Relaxed structures from a DFT study of N on Si's site at the Si core of the Frank partial of vacancy type in SiC (P63mc)

They can include metastable forms and reference structures, such as a clean host or a free molecule. Learned potentials proposed many of the starting structures, and made any amorphous part.

The defect in the dipole's cell (C360NSi359, net moment 1 μB), relaxed in r2SCAN:
720
Lattice="15.9459 -19.0004 0.0069 16.0182 19.0004 0.1043 0 0 12.3107" pbc="T T T"
Si 19.471 -8.435 0.049
C 21.25 -8.997 0.053
Si 24.795 -8.042 0.066
C 14.195 -6.492 0.05
C 19.481 -6.547 0.072
Si 15.982 -5.931 0.068
Si 21.236 -5.864 0.076
C 16.034 -4.06 0.104
C 21.257 -3.998 0.097
C 10.711 -3.708 0.066
Si 17.798 -3.437 0.111
Si 12.551 -3.338 0.103
C 8.99 2.861 0.119
C 19.495 3.427 0.148
Si 21.241 4.012 0.129
Si 16.036 4.056 0.15
C 10.688 5.602 0.115
Si 7.114 5.744 0.066
C 16.01 5.93 0.12
C 21.269 5.867 0.091
Si 12.457 6.373 0.118
Si 17.769 6.573 0.109
C 7.123 7.652 0.065
C 12.466 8.252 0.096
C 17.766 8.466 0.086
Si 10.657 8.679 0.087
Si 15.989 9.079 0.088
C 10.66 10.562 0.067
C 17.882 -1.563 0.151
C 12.696 -1.512 0.185
Si 10.985 -0.872 0.235
Si 16.141 -0.936 0.161
Si 21.381 -0.902 0.155
C 16.139 0.93 0.193
Si 14.4 1.549 0.207
Si 19.584 1.559 0.229
C 14.299 3.409 0.161
Si 10.736 3.743 0.153
C 11.049 0.916 0.293
C 21.356 0.939 0.322
Si 9.227 1.022 0.398
Si 6.353 0.232 1.223
C 4.489 -0.357 1.346
C 7.998 -3.316 1.405
C 2.624 -2.9 1.446
Si 4.454 -2.305 1.418
Si 0.779 0.324 1.429
C 16.774 -16.754 1.47
C 18.611 -14.202 1.519
C 13.215 -14.048 1.499
Si 15.017 -13.493 1.514
Si 20.401 -13.52 1.547
C 15.031 -11.575 1.542
C 9.726 -11.105 1.513
Si 13.273 -10.834 1.537
C 7.942 -8.386 1.497
Si 11.509 -8.151 1.537
C 6.163 -5.672 1.474
Si 7.969 -5.223 1.46
C 30.877 -0.307 1.547
C 24.97 0.656 1.451
C 6.346 2.285 1.479
C 27.344 2.517 1.548
Si 2.658 2.876 1.469
Si 23.871 3.817 1.515
C 20.397 -11.59 1.574
Si 18.603 -10.998 1.561
C 18.595 -9.098 1.581
C 13.259 -8.939 1.556
C 23.922 -8.749 1.602
Si 16.827 -8.458 1.576
Si 22.117 -8.304 1.597
C 16.845 -6.568 1.603
C 22.12 -6.433 1.612
C 11.518 -6.268 1.555
Si 18.611 -5.936 1.614
Si 13.339 -5.834 1.591
Si 23.868 -5.701 1.604
C 18.652 -4.062 1.642
C 13.4 -3.985 1.637
C 23.852 -3.874 1.603
Si 15.185 -3.419 1.649
Si 20.404 -3.401 1.643
Si 9.818 -3.012 1.608
Si 25.495 -2.938 1.595
C 29.099 -2.93 1.575
Si 24.191 -1.051 1.588
Si 27.072 0.585 1.551
Si 29.171 3.019 1.575
Si 8.038 3.305 1.632
C 8.026 5.215 1.618
C 23.921 5.659 1.564
Si 25.739 5.993 1.593
Si 9.775 6.094 1.646
Si 20.412 6.516 1.634
C 9.794 7.979 1.628
Si 7.979 8.372 1.606
C 15.121 8.423 1.632
C 20.415 8.397 1.615
Si 23.99 8.723 1.601
Si 13.326 8.941 1.63
Si 18.652 9.081 1.621
C 13.316 10.841 1.609
C 18.638 10.979 1.604
Si 11.507 11.298 1.604
Si 22.2 11.418 1.598
Si 16.854 11.635 1.604
C 11.491 13.215 1.594
C 16.838 13.557 1.585
Si 13.211 14.09 1.586
Si 18.635 14.175 1.577
Si 14.961 16.755 1.561
C 15.283 -1.555 1.696
C 20.507 -1.537 1.683
Si 13.556 -0.917 1.722
Si 18.745 -0.935 1.692
C 18.727 0.931 1.748
Si 16.98 1.562 1.729
C 11.683 3.319 1.704
C 16.903 3.439 1.692
C 22.08 3.408 1.672
Si 13.413 3.988 1.695
Si 18.646 4.059 1.684
C 13.371 5.84 1.661
C 18.64 5.935 1.651
Si 15.125 6.536 1.655
C 9.953 -1.181 1.803
C 13.577 0.925 1.755
Si 11.835 1.504 1.807
Si 22.268 1.602 1.891
C 8.767 -0.07 2.045
N 24.08 1.539 2.366
C 7.283 -0.558 2.61
Si 7.18 -2.509 2.899
Si 3.561 0.305 2.918
C 24.613 2.894 2.946
C 14.03 -16.694 3.003
Si 15.865 -16.1 3.014
C 15.904 -14.176 3.046
Si 12.343 -13.337 3.042
Si 8.844 -7.85 3.036
C 8.831 -5.95 3.016
Si 5.311 -4.946 3.006
C 5.344 -3.002 2.967
C 1.712 -0.325 2.956
C 3.581 2.237 2.999
Si 5.401 2.907 3.026
Si 17.705 -13.558 3.061
C 17.711 -11.639 3.092
C 12.359 -11.412 3.067
Si 15.935 -10.973 3.085
Si 21.261 -10.886 3.121
Si 10.625 -10.579 3.057
C 15.932 -9.077 3.107
C 21.25 -8.997 3.129
C 10.594 -8.684 3.069
Si 14.175 -8.371 3.099
Si 19.471 -8.435 3.126
Si 24.795 -8.041 3.142
C 14.195 -6.492 3.126
C 19.481 -6.546 3.149
C 24.797 -6.169 3.141
Si 15.982 -5.931 3.145
Si 10.66 -5.573 3.093
Si 26.515 -5.263 3.137
C 10.71 -3.709 3.144
Si 22.997 -3.314 3.145
C 26.485 -3.329 3.13
Si 28.149 -2.328 3.112
C 23.162 -1.421 3.132
C 28.038 -0.263 3.064
Si 29.947 0.357 3.08
Si 26.473 3.225 3.083
C 5.379 4.87 3.079
C 26.543 5.178 3.131
Si 7.114 5.744 3.144
Si 23.072 6.324 3.122
C 7.123 7.652 3.142
C 23.074 8.201 3.139
C 10.66 10.562 3.145
C 21.302 10.848 3.14
C 15.971 10.983 3.147
Si 14.171 11.553 3.144
Si 19.536 11.588 3.139
C 14.143 13.495 3.127
C 19.526 13.509 3.119
Si 15.924 14.189 3.121
C 15.897 16.118 3.1
Si 17.722 16.751 3.087
Si 21.236 -5.864 3.154
C 16.034 -4.06 3.181
C 21.258 -3.997 3.173
Si 17.798 -3.437 3.186
Si 12.551 -3.338 3.18
C 17.882 -1.563 3.224
Si 16.141 -0.936 3.236
Si 21.38 -0.903 3.224
C 8.99 2.861 3.197
C 14.299 3.408 3.238
C 19.5 3.425 3.226
Si 10.735 3.743 3.231
Si 21.249 4.007 3.218
Si 16.037 4.056 3.226
C 10.688 5.602 3.193
C 16.01 5.93 3.197
C 21.271 5.862 3.178
Si 12.456 6.373 3.195
Si 17.769 6.573 3.187
C 12.465 8.252 3.174
C 17.766 8.465 3.164
Si 10.657 8.68 3.165
Si 21.319 8.958 3.15
Si 15.989 9.079 3.166
C 12.696 -1.512 3.263
Si 10.985 -0.872 3.312
C 16.141 0.929 3.265
Si 14.401 1.549 3.282
Si 19.59 1.557 3.286
C 11.048 0.916 3.371
C 21.367 0.931 3.351
Si 9.227 1.022 3.475
Si 6.353 0.232 4.301
C 4.489 -0.356 4.423
C 16.776 -16.753 4.547
Si 7.969 -5.223 4.537
C 7.998 -3.316 4.483
C 2.624 -2.9 4.524
Si 4.454 -2.305 4.496
Si 0.783 0.324 4.505
Si 2.659 2.877 4.546
C 18.612 -14.201 4.596
C 13.22 -14.047 4.575
Si 15.02 -13.492 4.587
Si 20.401 -13.519 4.625
C 15.033 -11.574 4.617
C 9.719 -11.118 4.591
Si 18.603 -10.998 4.638
Si 13.273 -10.835 4.608
C 13.26 -8.939 4.627
C 7.942 -8.389 4.574
Si 11.51 -8.151 4.612
C 11.519 -6.268 4.631
C 6.163 -5.673 4.552
Si 24.236 -1.096 4.633
C 30.888 -0.306 4.622
Si 27.238 0.518 4.615
C 6.347 2.285 4.556
C 27.356 2.502 4.631
Si 29.175 3.021 4.648
Si 23.869 3.718 4.608
C 23.928 5.593 4.63
Si 14.968 16.756 4.638
C 20.397 -11.589 4.651
C 18.596 -9.097 4.658
C 23.922 -8.749 4.68
Si 16.827 -8.458 4.653
Si 22.115 -8.307 4.675
C 16.844 -6.568 4.68
C 22.115 -6.439 4.69
Si 18.611 -5.936 4.691
Si 13.339 -5.834 4.667
Si 23.863 -5.715 4.683
C 18.65 -4.062 4.719
C 13.4 -3.985 4.714
C 23.842 -3.896 4.683
Si 15.185 -3.419 4.725
Si 20.401 -3.4 4.718
Si 9.818 -3.011 4.686
Si 25.493 -2.983 4.678
C 29.106 -2.931 4.652
C 25.408 0.312 4.713
Si 8.038 3.305 4.709
C 8.026 5.215 4.696
C 13.371 5.839 4.738
C 18.64 5.932 4.729
Si 25.737 5.975 4.67
Si 9.775 6.094 4.723
Si 15.124 6.536 4.732
Si 20.412 6.513 4.714
C 9.794 7.978 4.706
Si 7.979 8.372 4.684
C 15.121 8.423 4.709
C 20.414 8.394 4.693
Si 23.991 8.719 4.678
Si 13.326 8.941 4.708
Si 18.652 9.08 4.698
C 13.316 10.841 4.687
C 18.639 10.978 4.682
Si 11.507 11.299 4.681
Si 22.2 11.416 4.676
Si 16.855 11.635 4.681
C 11.492 13.217 4.669
C 16.838 13.557 4.663
Si 13.213 14.09 4.663
Si 18.635 14.175 4.654
C 15.284 -1.554 4.772
C 20.502 -1.535 4.755
Si 13.556 -0.917 4.799
Si 18.743 -0.936 4.766
C 13.577 0.925 4.831
C 18.728 0.929 4.81
Si 16.98 1.562 4.799
C 11.683 3.319 4.782
C 22.084 3.339 4.759
C 16.902 3.438 4.768
Si 13.413 3.988 4.771
Si 18.646 4.056 4.762
C 9.953 -1.181 4.88
Si 11.835 1.504 4.884
Si 22.212 1.493 4.961
C 8.767 -0.069 5.123
C 7.283 -0.558 5.687
C 5.344 -3.001 6.045
Si 7.18 -2.509 5.977
C 1.714 -0.324 6.035
Si 3.562 0.306 5.996
Si 24.497 1.267 5.976
C 14.036 -16.693 6.082
Si 15.867 -16.098 6.091
C 15.906 -14.173 6.122
Si 17.706 -13.557 6.138
Si 12.375 -13.302 6.119
C 12.377 -11.389 6.146
Si 10.63 -10.577 6.131
C 10.596 -8.683 6.143
Si 8.844 -7.85 6.112
C 8.832 -5.949 6.093
Si 5.311 -4.945 6.083
C 3.582 2.237 6.077
Si 5.401 2.908 6.104
C 17.712 -11.638 6.169
Si 15.936 -10.972 6.162
Si 21.261 -10.887 6.199
C 15.932 -9.076 6.184
C 21.249 -8.998 6.208
Si 14.174 -8.371 6.174
Si 19.47 -8.436 6.204
Si 24.796 -8.043 6.221
C 14.195 -6.492 6.202
C 19.479 -6.547 6.227
C 24.798 -6.172 6.22
Si 15.982 -5.931 6.222
Si 21.234 -5.865 6.231
Si 10.661 -5.572 6.17
Si 26.519 -5.267 6.217
C 10.711 -3.708 6.221
Si 22.991 -3.316 6.22
C 26.494 -3.337 6.212
Si 28.164 -2.334 6.193
C 23.157 -1.422 6.199
C 28.101 -0.275 6.162
Si 29.973 0.353 6.171
C 24.706 3.088 6.16
Si 26.546 3.318 6.181
C 5.379 4.87 6.157
C 26.598 5.241 6.207
Si 7.114 5.744 6.221
C 21.273 5.846 6.249
Si 23.073 6.308 6.193
C 7.124 7.652 6.22
C 23.075 8.191 6.21
C 17.765 8.465 6.241
Si 10.657 8.679 6.242
Si 21.32 8.955 6.225
Si 15.989 9.079 6.244
C 10.661 10.561 6.222
C 21.303 10.847 6.217
C 15.971 10.982 6.224
Si 14.171 11.553 6.222
Si 19.536 11.588 6.217
C 14.144 13.495 6.205
C 19.526 13.509 6.197
Si 15.925 14.189 6.199
C 15.9 16.118 6.179
Si 17.724 16.752 6.165
C 16.034 -4.06 6.259
C 21.252 -3.998 6.251
Si 17.798 -3.437 6.264
Si 12.551 -3.337 6.257
C 17.882 -1.563 6.301
C 12.697 -1.512 6.34
Si 16.141 -0.935 6.312
Si 21.364 -0.916 6.309
C 16.141 0.93 6.34
C 8.99 2.861 6.275
C 14.298 3.408 6.315
C 19.494 3.421 6.305
Si 10.736 3.742 6.308
Si 21.25 3.984 6.292
Si 16.035 4.056 6.303
C 10.688 5.601 6.271
C 16.01 5.929 6.274
Si 12.457 6.373 6.273
Si 17.768 6.572 6.264
C 12.466 8.251 6.251
Si 10.985 -0.872 6.39
C 11.05 0.916 6.448
C 21.285 0.912 6.45
Si 14.401 1.549 6.358
Si 19.552 1.551 6.37
Si 9.228 1.022 6.553
Si 6.353 0.232 7.379
C 4.489 -0.356 7.502
C 16.778 -16.753 7.625
C 7.942 -8.387 7.649
C 6.163 -5.672 7.629
Si 7.969 -5.222 7.614
C 7.999 -3.316 7.56
C 2.624 -2.9 7.602
Si 4.454 -2.304 7.574
Si 0.788 0.324 7.588
C 25.264 0.451 7.565
C 6.346 2.285 7.634
Si 2.659 2.878 7.624
C 18.612 -14.201 7.674
C 13.228 -14.039 7.653
Si 15.026 -13.489 7.666
Si 20.401 -13.519 7.702
C 15.037 -11.571 7.696
C 20.397 -11.59 7.729
C 9.727 -11.101 7.669
Si 18.603 -10.997 7.716
Si 13.281 -10.824 7.688
C 18.595 -9.097 7.736
C 13.262 -8.932 7.707
Si 16.826 -8.458 7.731
Si 11.511 -8.149 7.689
C 11.519 -6.267 7.708
Si 13.339 -5.834 7.744
C 29.11 -2.936 7.734
Si 24.227 -1.106 7.713
C 30.9 -0.306 7.709
Si 27.193 0.527 7.661
C 27.365 2.518 7.716
Si 29.185 3.025 7.73
Si 23.879 3.8 7.713
C 23.93 5.646 7.728
Si 25.751 6.001 7.748
C 11.494 13.212 7.749
C 16.837 13.558 7.741
Si 13.215 14.087 7.743
Si 18.635 14.176 7.732
Si 14.971 16.755 7.719
C 23.922 -8.75 7.758
Si 22.115 -8.307 7.752
C 16.843 -6.569 7.758
C 22.115 -6.438 7.767
Si 18.609 -5.937 7.769
Si 23.864 -5.713 7.759
C 18.647 -4.064 7.798
C 13.401 -3.984 7.792
C 23.843 -3.893 7.758
Si 15.186 -3.418 7.804
Si 20.397 -3.405 7.799
Si 9.818 -3.011 7.763
Si 25.496 -2.978 7.753
C 20.494 -1.544 7.841
Si 18.737 -0.936 7.848
Si 8.038 3.305 7.787
C 16.897 3.438 7.846
C 22.094 3.359 7.835
Si 13.413 3.987 7.849
Si 18.641 4.057 7.838
C 8.026 5.215 7.773
C 13.371 5.839 7.816
C 18.639 5.933 7.805
Si 9.775 6.094 7.801
Si 15.124 6.535 7.81
Si 20.413 6.511 7.786
C 9.794 7.978 7.784
Si 7.979 8.371 7.761
C 15.121 8.422 7.787
C 20.415 8.393 7.768
Si 23.991 8.721 7.752
Si 13.327 8.94 7.786
Si 18.652 9.079 7.775
C 13.317 10.841 7.765
C 18.639 10.978 7.759
Si 11.508 11.297 7.759
Si 22.2 11.418 7.752
Si 16.854 11.635 7.759
C 15.286 -1.553 7.851
Si 13.557 -0.917 7.877
C 13.58 0.926 7.909
C 18.704 0.928 7.9
Si 16.967 1.562 7.882
C 11.683 3.319 7.859
C 9.954 -1.181 7.958
Si 11.837 1.504 7.962
Si 22.17 1.514 8.027
C 8.768 -0.069 8.2
C 7.283 -0.558 8.765
Si 24.469 1.276 9.018
C 5.344 -3.001 9.123
Si 7.18 -2.509 9.054
C 1.712 -0.324 9.118
Si 3.561 0.306 9.077
C 14.037 -16.692 9.161
Si 15.868 -16.098 9.169
C 15.908 -14.173 9.201
Si 17.707 -13.557 9.217
Si 12.377 -13.297 9.195
C 17.713 -11.638 9.248
C 12.379 -11.384 9.223
Si 15.938 -10.97 9.241
Si 10.634 -10.568 9.21
C 10.597 -8.677 9.221
Si 8.844 -7.848 9.189
C 8.831 -5.948 9.17
Si 10.661 -5.572 9.247
Si 5.311 -4.945 9.161
C 28.062 -0.271 9.22
Si 29.956 0.355 9.241
C 3.581 2.237 9.156
Si 5.401 2.907 9.182
C 24.694 3.098 9.235
C 5.378 4.87 9.235
Si 17.723 16.752 9.245
Si 21.26 -10.887 9.277
C 15.932 -9.075 9.263
C 21.249 -8.998 9.286
Si 14.175 -8.367 9.254
Si 19.47 -8.436 9.282
Si 24.796 -8.043 9.298
C 14.195 -6.489 9.282
C 19.479 -6.547 9.305
C 24.798 -6.173 9.297
Si 15.982 -5.93 9.301
Si 21.234 -5.866 9.309
Si 26.519 -5.27 9.294
C 16.034 -4.059 9.337
C 21.252 -3.999 9.33
C 10.711 -3.708 9.299
Si 17.798 -3.436 9.344
Si 12.552 -3.338 9.335
Si 22.99 -3.319 9.297
C 26.492 -3.34 9.289
Si 28.156 -2.334 9.267
C 23.154 -1.423 9.278
Si 26.54 3.326 9.259
C 26.597 5.249 9.285
C 10.688 5.601 9.348
Si 7.114 5.744 9.299
C 21.272 5.859 9.325
Si 23.069 6.339 9.275
Si 17.768 6.573 9.341
C 7.123 7.652 9.298
C 23.072 8.211 9.29
C 12.466 8.251 9.329
C 17.766 8.465 9.319
Si 10.657 8.679 9.32
Si 21.318 8.962 9.302
Si 15.989 9.079 9.321
C 10.661 10.561 9.3
C 21.301 10.851 9.294
C 15.971 10.983 9.302
Si 14.171 11.553 9.3
Si 19.535 11.59 9.294
C 14.143 13.495 9.285
C 19.526 13.51 9.275
Si 15.924 14.189 9.278
C 15.898 16.119 9.261
C 17.881 -1.562 9.384
C 12.698 -1.512 9.418
Si 16.141 -0.935 9.394
Si 21.361 -0.912 9.385
C 16.14 0.931 9.427
Si 14.4 1.549 9.44
Si 19.544 1.554 9.448
C 8.99 2.861 9.352
C 14.297 3.408 9.394
C 19.492 3.425 9.38
Si 10.736 3.742 9.386
Si 21.245 3.999 9.364
Si 16.035 4.056 9.382
C 16.01 5.93 9.352
Si 12.457 6.372 9.351
Si 10.986 -0.872 9.467
C 11.05 0.916 9.526
C 21.276 0.919 9.526
Si 9.228 1.022 9.63
Si 6.354 0.232 10.456
C 7.999 -3.316 10.638
C 4.49 -0.356 10.58
C 25.264 0.45 10.59
C 16.774 -16.754 10.705
C 13.226 -14.038 10.73
Si 15.025 -13.489 10.744
C 9.727 -11.094 10.745
C 7.942 -8.382 10.728
C 6.163 -5.671 10.707
Si 7.969 -5.222 10.692
C 2.624 -2.9 10.68
Si 4.454 -2.305 10.652
Si 0.776 0.324 10.668
Si 27.173 0.53 10.73
C 6.347 2.285 10.712
Si 2.658 2.877 10.703
C 18.611 -14.201 10.753
Si 20.401 -13.52 10.781
C 15.037 -11.571 10.774
C 20.397 -11.589 10.807
Si 18.603 -10.998 10.795
Si 13.281 -10.823 10.766
C 18.595 -9.098 10.814
C 13.262 -8.932 10.786
C 23.922 -8.749 10.836
Si 16.827 -8.458 10.81
Si 22.115 -8.307 10.83
Si 11.51 -8.148 10.769
C 16.844 -6.568 10.837
C 22.116 -6.439 10.845
C 11.519 -6.266 10.787
Si 18.61 -5.936 10.847
Si 13.339 -5.834 10.823
Si 23.864 -5.713 10.836
C 23.843 -3.894 10.834
Si 9.818 -3.011 10.841
Si 25.494 -2.979 10.828
C 29.099 -2.928 10.814
Si 24.227 -1.107 10.786
C 30.868 -0.306 10.79
C 27.36 2.521 10.79
Si 29.18 3.026 10.806
Si 23.867 3.825 10.775
C 23.926 5.665 10.8
Si 25.749 6.01 10.825
Si 7.979 8.372 10.839
C 20.414 8.399 10.845
Si 23.991 8.73 10.832
C 13.316 10.841 10.843
C 18.638 10.98 10.837
Si 11.507 11.298 10.838
Si 22.199 11.419 10.83
Si 16.854 11.635 10.837
C 11.491 13.215 10.829
C 16.837 13.557 10.819
Si 13.211 14.09 10.822
Si 18.635 14.176 10.81
Si 14.961 16.756 10.798
C 18.65 -4.062 10.876
C 13.401 -3.984 10.87
Si 15.186 -3.419 10.882
Si 20.401 -3.4 10.879
C 15.284 -1.554 10.93
C 20.5 -1.535 10.923
Si 18.742 -0.934 10.929
Si 8.038 3.305 10.865
C 11.683 3.319 10.938
C 16.899 3.439 10.925
C 22.085 3.379 10.905
Si 13.413 3.988 10.928
Si 18.642 4.058 10.916
C 8.026 5.215 10.851
C 13.372 5.839 10.894
C 18.639 5.934 10.883
Si 9.775 6.094 10.879
Si 15.125 6.536 10.888
Si 20.41 6.518 10.863
C 9.794 7.978 10.861
C 15.121 8.423 10.865
Si 13.327 8.94 10.863
Si 18.652 9.081 10.853
C 9.954 -1.181 11.036
Si 13.556 -0.917 10.956
C 13.577 0.925 10.989
C 18.722 0.932 10.992
Si 11.835 1.504 11.04
Si 16.976 1.563 10.968
Si 22.179 1.534 11.082
C 8.768 -0.069 11.278
C 7.283 -0.558 11.843
Si 24.461 1.315 12.007
Si 7.18 -2.509 12.132
C 14.025 -16.693 12.24
Si 15.863 -16.1 12.248
C 8.831 -5.948 12.249
Si 5.311 -4.945 12.239
C 5.344 -3.001 12.201
C 1.71 -0.325 12.192
Si 3.561 0.305 12.152
C 3.581 2.237 12.233
C 15.903 -14.175 12.281
Si 17.705 -13.558 12.296
Si 12.374 -13.299 12.273
C 17.711 -11.639 12.326
C 12.378 -11.387 12.299
Si 15.935 -10.972 12.32
Si 10.632 -10.571 12.29
C 15.932 -9.076 12.342
C 10.596 -8.679 12.301
Si 14.174 -8.371 12.334
Si 8.844 -7.848 12.269
Si 10.661 -5.573 12.326
Si 28.134 -2.33 12.349
C 27.967 -0.266 12.322
Si 29.926 0.36 12.332
Si 5.401 2.907 12.26
C 24.69 3.124 12.273
Si 26.531 3.333 12.325
C 5.378 4.87 12.312
C 15.896 16.118 12.336
Si 17.722 16.751 12.321
Si 21.261 -10.886 12.355
C 24.796 -6.17 12.376
Si 26.514 -5.267 12.374
Si 22.995 -3.313 12.373
C 26.481 -3.338 12.369
C 23.164 -1.427 12.357
C 26.594 5.251 12.361
Si 23.066 6.344 12.352
C 23.072 8.215 12.368
Si 21.317 8.963 12.381
C 21.3 10.852 12.372
C 15.971 10.983 12.38
Si 14.17 11.553 12.378
Si 19.535 11.59 12.372
C 14.142 13.495 12.361
C 19.526 13.51 12.353
Si 15.924 14.189 12.355
